Calculated properties

LAK on r2SCAN geometries predicts that an In atom (neighbours O at 2.00, 2.04, 2.06 and 2.32 Å; nearest metal Zn at 2.96 Å; 2.68 Å from the defect) at an O vacancy (charge +2; the missing O was bonded to 2 In and 1 Zn; nearest metals In at 2.5 Å, Zn at 2.6 Å, In at 2.7 Å, Ga at 3.3 Å and Ga at 3.6 Å) in a-InGaZnO4 at a low density of 4.75 g/cm³ (remark: such values missed their lab check, which had only other elements; a learned potential made the glass; the structure isn't a minimum in HSE06; includes a lasting rearrangement of the glass) has a quadrupole coupling constant C_Q of ¹¹⁵In of 459 MHz and a quadrupole asymmetry parameter η of 0.67.
ωB97M-V//r2SCAN+rVV10 predicts that the reaction triazole → C2H2N3* + H* (by N-H scission, opening one of the surface's Si-O bonds; triazole = 1,2,4-triazole) on methylated a-SiO2 representing SiOCH, with surface densities of 2.8 nm⁻² for Si-CH3 and 1.4 nm⁻² for OH (1.45 nm² cell) (remark: not checked against measurements; one patch of a glass that a learned potential made; the slab may have a lower form) has a reaction energy from the separated reactants to the adsorbed products of 0.48 eV.
r2SCAN+rVV10 predicts that a zero-bias MIM junction of FE Hf0.5Zr0.5O2(001) (Pca2_1) with W(110) on both sides (8 cation planes thick, ordered alloy, bcc W strained to fit the film, abrupt single-domain model, polarization counted from cubic fluorite, with Ta in place of all the outermost cations and 1/2 O added for each outermost cation at its top interface) (remark: not checked against measurements) has a Δ[(φn,top + φn,bottom)/2] between polarization states (up − down) of -0.60 eV, a Eup − E_down per unit area of -0.38 J/m² and a first-order estimate of the voltage applied to the top electrode for equal stability of both polarities of 0.35 V.
a collision-limit estimate on r2SCAN-D4//PBE0-D3(BJ) gives the gas-phase reaction Pb(NH2)4 → Pb(NH2)3 + NH2 (remark: not checked against measurements) an upper bound on log10(k∞/s⁻¹) at 200 °C of 0.3, an upper bound on log10(k∞/s⁻¹) at 300 °C of 3.4 and an upper bound on log10(k∞/s⁻¹) at 400 °C of 5.6.
r2SCAN+rVV10 predicts that initially bare Ru(0001), after adsorbing 23.8 O per nm² (0.76 nm² cell) (remark: a rebuilt layer, which a real surface needn't reach; from a provisional projection; r2SCAN+rVV10's magnetism here may be an artefact) has an initial (pre-modification) average ICOHP of the surviving Ru–Ru back bonds of a lifted surface Ru that gains 5 O from the added atoms of -1.50 eV and an average ICOHP of the intact back bonds to Ru after modification, for a lifted surface Ru atom bonded to 5 added O of -0.49 eV.
transition-state theory on r2SCAN+rVV10 (no better than guessing on published processes) gives the initial uptake of ZrCl4 with no inhibitor on clean (110) surface of tungsten in comparison with amorphous HfO2 bearing 6.7 OH per square nanometer (precursor at 10 Pa) (remark: this method missed its lab check on sticking probabilities; first steps on ideal surfaces, not a film's selectivity; one patch of a glass that a learned potential made; this approach missed its lab check on selectivity; uptake on HfO2 may be too high; uptake on W(110) may be too high) a log10 of the uptake selectivity for W(110) over HfO2 (ratio of rates) at 150 °C of 0.0, a log10 of the uptake selectivity for W(110) over HfO2 (ratio of rates) at 250 °C of 0.0 and a log10 of the uptake selectivity for W(110) over HfO2 (ratio of rates) at 350 °C of 0.0.
DFT-r2SCAN gives Co substituting for Si at the coincidence interface of B20 CoSi(001) with Ta-terminated WC-type TaN(0001) (one antisite atom per 1.54 nm², matched at 8:21 surface cells, rotated by 0°, TaN strained by -0.5% and -1.5%) (remark: not checked against measurements; an idealized interface, with no sites tried inside the TaN; the host has moments that may be an artifact; the interface was relaxed in a higher electronic state) a minimum segregation energy over all sites, relative to a substitutional site in bulk CoSi (negative if bound) of -1.20 eV.
DD-r2SCAN gives interstitial Ag in 4H-SiC (P63mc) (net spin 0 μB at charge +1 and 1 μB at charge 0) (remark: one charge is never the lowest (negative U)) a (+1/0) defect level above the top of the valence band of 2.52 eV and a (+1/0) defect level below the bottom of the conduction band of 0.99 eV.
DFT-r2SCAN predicts that an O atom (bonded to 1 In and 2 Zn; 2.63 Å from the defect) at an O vacancy holding two H (charge 0; as two H on metals; the missing O was bonded to 2 In and 2 Zn; nearest metals In at 2.1 Å, Zn at 2.2 Å, Zn at 2.3 Å, In at 2.3 Å and Zn at 3.3 Å) in indium zinc oxide (amorphous, 2 In per 1 Zn) (remark: not checked against measurements; a learned potential made the glass; with the core hole its sign may differ) has an O 1s BE shift (initial state only) vs. mean O BE of the defect-free film of -0.23 eV and a defect-induced initial-state shift in the O 1s binding energy of the same atom of -0.02 eV.
RPBE//rev-vdW-DF2 predicts that the reaction Mo(N(CH3)2)2(NH)* → Mo(HN(CH3)2)(N(CH3)2)N* on Mo/N-terminated β-Mo2N(001) (remark: this method puts whole depositions too far uphill) has a reaction energy at infinite separation of the adsorbed species of -0.01 eV.
rev-vdW-DF2 gives the reaction TaH2(Cp)* → TaH(Cp)* + H* on N-terminated ε-TaN(10-11) (remark: this method missed its lab check; the barrier may be too low, as DFT didn't follow the whole path) an ETS − EIS, with the adsorbed reactant as initial state of 0.66 eV.
ωB97X-D3(BJ) predicts that gaseous SnMe(OMe)2⁺ (singlet, cation of: dimethoxo(methyl)tin) has a Sn partial atomic charge (Hirshfeld) of 0.98 e, a Hirshfeld partial charge on the methyl (Me) ligand of 0.16 e and a Hirshfeld charge per OMe ligand of -0.07 e.
PBEsol on rescaled r2SCAN geometries (VASP) gives a substitutional boron atom occupying the silicon site at the (0001) stacking fault of type I3 (T2) in silicon (P6_3/mmc, No. 194) (charge -1, relative to its site in the bulk) (remark: not checked against measurements) a site energy ΔE in a hexagonal (ABA) stacking environment, 1.2 Å from the central plane of the planar defect of -0.014 eV, an E_seg (cubic stacking, 2.0 Å from the fault midplane) of -0.043 eV and an E_seg (cubic stacking, 4.3 Å from the fault midplane) of -0.043 eV.
rev-vdW-DF2 gives divanadium hydride (C2/m, No. 12) a highest phonon wavenumber, LO-TO splitting not included of 1876 cm⁻¹, a zero-point vibrational energy (ZPVE) of 0.080 eV per atom and a molar vibrational entropy at 298 K (per mole of formula units) of 61.7 J/(mol K).
r2SCAN+rVV10//rev-vdW-DF2 gives the reaction AlH(EtCp)* → AlH* + (EtCp)* on Al-terminated RuAl(100) (remark: this method puts whole depositions too far uphill) a reaction energy at infinite separation of the adsorbed species of 0.29 eV.
detailed balance with unit sticking on optB88-vdW//rev-vdW-DF2 gives adsorbed SiF4 on Co/Si-terminated CoSi2(110) (remark: the same calculation in rev-vdW-DF2 missed its lab check on binding energies) a log₁₀ of the desorption rate coefficient in s⁻¹ at 200 °C of 12.2, a log₁₀ of the desorption rate coefficient in s⁻¹ at 300 °C of 12.6 and a log₁₀ of the desorption rate coefficient in s⁻¹ at 400 °C of 12.8.
B2GP-PLYP-D3(BJ)//ωB97X-D3(BJ) predicts that the gas-phase ion-pair formation e⁻ + MoCl4(NEtMe) → MoCl4⁻ + NEtMe⁺ (rearranged) + e⁻ (remark: not checked against measurements) has a thermochemical threshold at 0 K of 4.63 eV.
ωB97M-V//ωB97X-D3(BJ) predicts that gaseous CoOCl2 (name: dichlorooxocobalt) has a contribution of oxygen 2p atomic orbitals to the molecular orbital holding the excess electron in the relaxed anion of 88 %, a contribution of cobalt 3d atomic orbitals to the molecular orbital holding the excess electron in the relaxed anion of 7 %, a contribution of chlorine 3p atomic orbitals to the molecular orbital holding the excess electron in the relaxed anion of 5 % and a r_rms of the extra electron's orbital in the relaxed anion of 1.2 Å.
DFT-r2SCAN predicts that wurtzite Al0.75Sc0.25N doped with 16.7% Y on the cation sites ((0001) film at 0% biaxial strain, one quasi-random Al28Sc12Y8N48 cell, single domain) (remark: not checked against measurements) has an elastic stiffness coefficient c11 (Voigt notation) of 263 GPa, an elastic stiffness coefficient c12 (Voigt notation) of 141 GPa, an elastic stiffness coefficient c13 (Voigt notation) of 126 GPa, an elastic stiffness coefficient c33 (Voigt notation) of 195 GPa and an elastic stiffness coefficient c44 (Voigt notation) of 90 GPa.
HSE06 + transition-state theory with a kT/h prefactor gives near-interface V_O in a HfO2/SiO2/Si(001) heterostructure (2.6 Å into the amorphous SiO2 from interface 1, the upper (001) face of Si against SiO2, total charge 0, reaction: among the atoms of Si-Si + HF, a step that breaks F-H and forms Hf-O, O-Hf, Si-H and Si-F) (remark: one path at one site in one model; a more direct path may be much lower; not checked against measurements) a log10 of the ZPE-corrected reverse rate constant in s⁻¹ at 125 °C of -43.2 and a log10 of the ZPE-corrected reverse rate constant in s⁻¹ at 400 °C of -20.1.
PBEsol on HSE06 geometries predicts that an O vacancy (charge 0; 1.9 Å into the amorphous Al2O3 from the interface; nearest its centre are Al at 1.5 Å, Al at 1.8 Å and Al at 2.2 Å) in a stack of amorphous HfO2 on amorphous Al2O3 (remark: atoms' shifts narrowly missed their lab check; one small model of the interface) has an initial-state ΔBE(O 1s) due to the defect (single atom, higher ΔBE of 2 site types 2.4 Å from defect center) of 0.53 eV, an initial-state O 1s XPS shift produced by the defect at a single atomic site 2.5 Å from its center of 0.08 eV, an initial-state O 1s XPS shift produced by the defect at a single atomic site 2.7 Å from its center of 0.26 eV, an initial-state O 1s XPS shift produced by the defect at a single atomic site 2.8 Å from its center of -0.04 eV, an initial-state O 1s XPS shift produced by the defect at a single atomic site 3.0 Å from its center of 0.03 eV and a defect-induced ΔEB(O 1s) (initial state, one atom 3.2 Å from the defect center, lower of 2 distinct values there) of 0.00 eV.
DFT-r2SCAN predicts that an O atom (bonded to 4 In at 2.14 to 2.31 Å) in a-InGaZnO (In:Ga:Zn = 3:1:1) (defect-free, quenched sample 2) (remark: such values missed their lab check; a learned potential made the glass) has a ¹⁷O quadrupolar coupling constant C_Q of 1.65 MHz and a quadrupole asymmetry parameter η of 0.38.
HISS gives a-In-Ga-O (In:Ga = 3:1) containing an Cl_i defect (mean over sites, Fermi level at the conduction band minimum, against ½Cl2) (remark: a learned potential made the glass; not checked against measurements) a defect formation energy E^f[X^q] for q = -1 of -0.58 eV.
scalar-relativistic r2SCAN gives the Ne–S pair (neutral atoms, isolated) (lowest electronic state found, spin-unrestricted) a ⟨S**2⟩ at r = 0.1 Å of 2.00, a ⟨S**2⟩ at r = 0.125 Å of 2.00, a ⟨S**2⟩ at r = 0.15 Å of 2.00, a ⟨S**2⟩ at r = 0.2 Å of 2.00, a ⟨S**2⟩ at r = 0.25 Å of 2.00 and a ⟨S**2⟩ at r = 0.3 Å of 2.00.